Calculated properties

At the r2SCAN-D4//ωB97X-D3(BJ) level, the gas-phase dissociative electron attachment e⁻ + ZrMeCl → ZrMe⁻ + Cl (remark: not checked against measurements; a ground state's spin is unsure) shows a thermochemical threshold energy at 0 K of 4.64 eV.
At the ωB97M-V//ωB97X-D3(BJ) level, the gas-phase dissociation GeEt⁻ → Ge⁻ + C2H5 (remark: not checked against measurements) shows a dissociation energy at 0 K of 2.03 eV.
At the rev-vdW-DF2//r2SCAN+rVV10 level, the reaction aniline → C6H6N* + H* (by C-H scission) on bare TiSi2 (C54) (001) (1.57 nm² cell) (remark: r2SCAN+rVV10 missed its lab check on barriers; includes a rearrangement of the surface; the slab has a lower form) shows an activation barrier (from the adsorbed state) of 1.17 eV.
According to r2SCAN, an O atom (bonded to 3 Ga; 3.60 Å from the defect) at an O vacancy (charge +2; the missing O was bonded to 3 In and 1 Ga; nearest metals Ga at 2.1 Å, In at 2.3 Å, In at 2.6 Å, In at 2.6 Å and Ga at 3.3 Å) in reduced-density amorphous InGaZnO4 (ρ = 5.53 g cm⁻³) (remark: not checked against measurements; a learned potential made the glass; includes a lasting rearrangement of the glass; without the cell's charged background, about 0.2 eV higher per unit of positive charge; with the core hole its sign may differ) has an initial-state O 1s binding-energy shift (relative to its element's mean in the defect-free film) of 0.13 eV and an initial-state O 1s binding-energy shift (relative to the same atom without the defect) of -0.03 eV.
At the r2SCAN on r2SCAN+rVV10 geometries level, an O atom (bonded to C and Si of the surface) of reacted atomic O (turned into CH3O (with CH3 from the slab, on Si)) on a-SiO2 (4.1 Si-CH3/nm²) (coverage 0.69 per nm²) (remark: one small patch, and a learned potential made the glass; other products may be lower) shows a Bader charge of O (ground state) of -1.39 e, a Bader charge of O (with the core hole, counting its charge) of -0.77 e and an adsorbate's gain of Bader electrons with the core hole (which overstates the charge transfer) of 0.38.
According to r2SCAN + Boltzmann transport with a constant mean free path, HfOsSi [Ima2] (r2SCAN structure, axes c < a < b) (remark: this method missed its lab check; so anisotropic that a polycrystal's value can lie far from the mean) has an ordinary weak-field Hall coefficient at 295 K (negative if electron-like) (field along a) of 13.0 ×10⁻¹⁰ m³/C, an ordinary weak-field Hall coefficient at 295 K (negative if electron-like) (field along b) of 6.07 ×10⁻¹⁰ m³/C, an ordinary weak-field Hall coefficient at 295 K (negative if electron-like) (field along c) of -3.06 ×10⁻¹⁰ m³/C and an ordinary weak-field Hall coefficient at 295 K (negative if electron-like) (averaged over directions) of 5.33 ×10⁻¹⁰ m³/C.
At the HSE06 level, the V_In defect in cubic diindium trioxide (charge +1, spin 1, on the In site with 6 O at a mean 2.19 Å, about C1 symmetry, nucleus: In with 6 O at 2.12 to 2.47 Å, 4.17 Å from the atom with the most spin, mean of 2 alike) (remark: a lower, rearranged state exists; the state is in doubt) shows a quadrupole coupling eQVzz/h of ¹¹⁵In of 214 MHz, a field-gradient asymmetry η of 0.36, a net spin on the atom (in its Voronoi cell) of -0.001 electrons, a net s spin on the atom (in its PAW sphere) of -0.001 electrons, a net p spin on the atom (in its PAW sphere) of -0.001 electrons and a net d spin on the atom (in its PAW sphere) of 0.001 electrons.
At the PBEsol level, B4 AlN with 4.17% As occupancy of the anion site (stress-free, Al48N46As2 cell, single domain) (remark: not checked against measurements) shows a piezoelectric constant e33 of 1.49 C/m², a piezoelectric constant e31 of -0.54 C/m², a piezoelectric constant e15 of -0.32 C/m² and a piezoelectric constant e31,f of a clamped film of -0.97 C/m².
At the r2SCAN+rVV10 level, an N atom (bonded to H and 2 Si, and to Hf of the surface) of intact adsorbed SiMe3(NHSiMe3) on bare monoclinic HfO2(-111) (coverage 0.76 per nm²) (remark: at best metastable, as a reacted form is lower) shows a bond length N-H of 1.03 Å, a shortest bond length N-Si of 1.79 Å, a longest bond length N-Si of 1.80 Å, a bond length N-Hf (to the surface) of 2.51 Å and a height above the adsorbate-free surface's top heavy atom of 1.4 Å.
According to ωB97M-V/SMD//B3LYP-D4 with no outer waters, the aqueous half-reaction [CrO2F(OH)] + 2 H2O + 3 H⁺ + 3 e⁻ ⇌ [CrF(OH)2(H2O)3] (remark: this method missed its lab check; the method's mean absolute error on like measurements is 0.49 V) has a standard reduction potential vs SHE of 1.50 V.
At the r2SCAN-D4//ωB97X-D3(BJ) level, the pre-reaction complex of the gas-phase oxidative addition Ni(CO)3 + SiH2Cl2 → Ni(SiH2Cl)Cl(CO)3 (singlet) (remark: not checked against measurements) shows an enthalpy at 298 K relative to the separated reactants of -39.1 kJ/mol.
According to ωB97M-V/SMD//B3LYP-D4, the aqueous cleavage of the Si-O bond of SiF3-OPO(OH)2 (a cluster model of phosphosilicate glass) by F⁻ (3 further explicit waters, etchant at 1 mol/L, associative path) (remark: this method missed its lab check; the change with temperature is unreliable) has a Gibbs energy barrier at 80 °C (largest rise from the reactants or any minimum reached first, even off the path) of 37.7 kJ/mol and a log10 of the Eyring rate per bond in s⁻¹ (80 °C, 1 mol/L of etchant) of 7.3.
At the harmonic transition-state theory on rev-vdW-DF2 level, H2* → 2 H* on O-precovered Ir(111) (9.7 O/nm²) (1.03 nm² cell) (remark: this method missed its lab check on clean surfaces' barriers; the layer rearranges into a higher form than its reference, and a lower one may exist; the barrier may be too high, as the path starts above the reactants' lowest state; a stray imaginary mode, so a lower structure may lie near; the search may have missed a lower arrangement of the layer; DFT didn't follow the whole path) shows a log10 of the backward rate constant in s⁻¹ (300 °C, per site at unit coverages) of 11.4.
At the RPBE//rev-vdW-DF2 level, the formation of CH2* and C* from CH2C* on the Mo/N-terminated (001) facet of β-phase Mo2N shows an activation barrier from the adsorbed reactant of 1.27 eV.
According to r2SCAN + T-matrix and Boltzmann transport, Sb on Ga's site in wurtzite GaN [P63mc] (charge +2, no free-carrier scattering, 1e20 defects/cm³) (remark: this method missed its lab check on dopants that give free carriers; the defect's scattering is probably a little low) has a mean phonon-defect scattering rate (1 THz) of 0.035 ns⁻¹, a mean phonon-defect scattering rate (1.5 THz) of 0.21 ns⁻¹, a mean phonon-defect scattering rate (2 THz) of 0.76 ns⁻¹, a mean phonon-defect scattering rate (3 THz) of 6.5 ns⁻¹, a mean phonon-defect scattering rate (4 THz) of 53 ns⁻¹ and a mean phonon-defect scattering rate (6 THz) of 36 ns⁻¹.
According to r2SCAN, the Sb_Si defect in disilicon dinitride oxide (Si2N2O) [Cmc2_1] (in its lowest form at each charge) (remark: the supercell may bias an open shell's anisotropy; not checked against measurements) has a lowest principal value of the elastic dipole (positive if it expands the crystal) (charge 0) of 2.9 eV, a middle principal value of the elastic dipole (positive if it expands the crystal) (charge 0) of 8.5 eV and a highest principal value of the elastic dipole (positive if it expands the crystal) (charge 0) of 18.8 eV.
At the PBEsol ΔSCF on HSE06 geometries level, an O atom (bonded to 2 Al at 1.76 to 1.84 Å and 1 Zn at 2.03 Å; 0.3 Å into the amorphous Al2O3 from the interface) in a stack of a-Al2O3/a-InGaZnO4 stack (remark: atoms' shifts narrowly missed their lab check; one small model of the interface; the band offset between the layers probably has the wrong sign) shows a core-level O 1s binding-energy shift (relative to the mean line inside the amorphous InGaZnO4) of 0.19 eV, an initial-state part of the O 1s shift (relative to the mean line inside the amorphous InGaZnO4) of -0.58 eV and a final-state (screening) part of the O 1s shift (relative to the mean line inside the amorphous InGaZnO4) of 0.77 eV.
At the rev-vdW-DF2 level, Cu in place of one Rh atom 3.3 Å below the Si-terminated MnP-type RhSi(011) surface (axes b < a < c) (remark: this method missed its lab check on pure metals) shows a substitution energy (Cu taken from solid Cu, Rh returned to solid Rh) of 1.46 eV.
According to r2SCAN-D4//ωB97X-D3(BJ), the gas-phase dissociation Pt(MeCp)Me → Pt(MeCp) + CH3 (remark: not checked against measurements; a ground state's spin is unsure) has a bond dissociation energy at 0 K of 2.64 eV.
According to r2SCAN on HSE06 geometries, the Fe_Si defect in 4H-carborundum [P6_3mc] (4H polytype, charge -1, spin 5/2, on the hexagonal site of Si, about C3v symmetry, nucleus: Si with 4 C at 1.84 to 1.90 Å, 3.08 Å from the atom with the most spin, mean of 6 alike) has a net spin on the atom (in its Voronoi cell) of 0.023 electrons.
According to PBE0-D3(BJ), the gas-phase reaction GeMe3(NMe2) → GeMe3 + NMe2 (remark: not checked against measurements) has a bond dissociation enthalpy at 298 K of 301.0 kJ/mol and a reaction entropy at 298 K and 1 bar of 187 J/(mol K).
According to transition-state theory on rev-vdW-DF2//r2SCAN+rVV10 (no better than guessing on published processes), the initial uptake of tricarbonyl(trimethylenemethane)ruthenium after the inhibitor 1-hexyne (100 Pa; a full layer wherever it stays) on bare TiN(100) compared with a-Si3N4 terminated by 4.3 NH2 and 4.3 NH groups per nm² (precursor at 10 Pa) (remark: this method missed its lab check on sticking probabilities; first steps on ideal surfaces, not a film's selectivity; one patch of a glass that a learned potential made; the limits are for a further step that takes 1 s or no time; the slab has a lower form; this approach missed its lab check on selectivity; uptake on TiN(100) is rough) has a lower limit of log10 of the uptake rate on TiN(100) over that on Si3N4 (150 °C) of 3.8, a lower limit of log10 of the uptake rate on TiN(100) over that on Si3N4 (250 °C) of -24.8, a lower limit of log10 of the uptake rate on TiN(100) over that on Si3N4 (350 °C) of -1.6, a upper limit of log10 of the uptake rate on TiN(100) over that on Si3N4 (150 °C) of 13.7, a upper limit of log10 of the uptake rate on TiN(100) over that on Si3N4 (250 °C) of -16.8 and a upper limit of log10 of the uptake rate on TiN(100) over that on Si3N4 (350 °C) of 9.7.
At the r2SCAN level, wurtzite Al0.83Sc0.17N with Ga on 16.7% of the cation sites (stress-free, one quasi-random Al32Sc8Ga8N48 cell, single domain) (remark: the same calculation in r2SCAN+rVV10 missed its lab check) shows a piezoelectric constant d33 of 8.4 pm/V, a piezoelectric constant d31 of -3.4 pm/V, a piezoelectric constant d15 of -2.7 pm/V and a piezoelectric constant d33,f of a clamped film (along c) of 5.70 pm/V.
At the HSE06 on r2SCAN+rVV10 geometries level, polar orthorhombic (Pca21) HfO2 with Y on 12.5% of the cation sites and F on 6.25% of the anion sites (stress-free, one quasi-random Hf28Y4O60F4 cell, uniform polarization reversal with the polar and spacer layers swapping roles) (remark: not checked against measurements; may be too low, as this method's own top may lie elsewhere; another path to the same state is lower) shows a switching barrier of 73.4 meV per formula unit.
According to scalar-relativistic LDA, an isolated pair of neutral Cl and Pt atoms (lowest electronic state found, head-on collision, by centre-of-mass energy) (remark: not checked against measurements) has a distance of closest approach (at 300 eV) of 0.833 Å, a distance of closest approach (at 1000 eV) of 0.602 Å and a distance of closest approach (at 3000 eV) of 0.4248 Å.
According to PBEsol + Landauer transport, Al segregated to the Σ11 (113)[1-10] symmetric tilt GB in face-centred cubic Rh (substituting for Rh, 8.35 solute atoms per nm²) (remark: the same calculation in r2SCAN missed its lab check on pure metals' clean boundaries; may not be converged) has a specific resistance added to the clean boundary's of 0.421 fΩ m², a specific resistance of 0.622 fΩ m², a mean electron reflection probability of 59.3 % and a Landauer conductance per area of 0.9535 ×10¹⁵ S/m².
According to r2SCAN+rVV10, a Cl atom (in Cl3Hf; bonded to Hf, and to Ru of the surface; one of 2 alike) of the adsorbed product of the step HfCl4 → HfCl3* + Cl* on (2×2)-O_hcp/Ru(0001) at θ_O = 0.25 (coverage 0.99 per nm²) (remark: the product may have lower forms) has a bond length Cl-Hf of 2.51 Å, a bond length Cl-Ru (to the surface) of 2.48 Å and a height above the adsorbate-free surface's top heavy atom of 1.3 Å.
According to r2SCAN, the Mg_B defect in cubic boron monoarsenide has a distance from the Mg atom to its nearest neighbour, As (charge -1) of 2.29 Å and a displacement of the Mg atom from the lattice site (charge -1) of 0.01 Å.
According to r2SCAN, two CsCl-type NiAl(110) electrodes joined by 6.9 F atoms per nm² (listed from the bottom up, close-packed rows parallel) (remark: an idealized interface; a lower structure may exist) has a mean Bader charge of the interlayer's F atoms of -1.00 e, a shortest F-Al distance of 1.82 Å and a shortest F-Ni distance of 2.42 Å.
According to r2SCAN, an In atom (with a share of the trapped electrons; neighbours O at 2.08, 2.15, 2.16, 2.23 and 2.30 Å; nearest metal In at 2.72 Å; 5.31 Å from the defect) at interstitial H (charge -1; as a hydroxyl; nearest metals Ga at 2.4 Å, In at 2.5 Å, In at 2.8 Å, Ga at 2.9 Å and Ga at 3.0 Å) in amorphous In-Ga mixed oxide with a molar In-to-Ga ratio of 1:2 (remark: a learned potential made the glass; it may ionize in a larger cell; metals trap two of the electrons, and in HSE06 such forms are almost never as stable as charge +1) has a gain of s electrons in the atom's sphere (relative to the same atom without the defect) of 0.05.
According to CCSD(T)//ωB97X-D3(BJ), gaseous BMe2(O2CH) (name: (formato)dimethylborane) (remark: not checked against measurements) has a vertical ionization energy of 11.20 eV and an adiabatic ionization energy of 9.97 eV.
At the transition-state theory on r2SCAN+rVV10 level, tetrakis(dimethylamido)hafnium adsorbed on a full inhibitor layer of aniline (bound by aniline + OH* → C6H6N* + H2O; 3.8 per nm²), less one molecule per cell, on disordered RuO2 on Ru(0001) with an OH density of 3.8 nm⁻² (ruthenium native-oxide model) (1.57 nm² cell, gas at 10 Pa) (remark: not checked against measurements; one patch of a glass that a learned potential made; with estimated vibrations) shows a log10 of the equilibrium fractional coverage by the intact molecule, ignoring reactions (250 °C) of -6.3.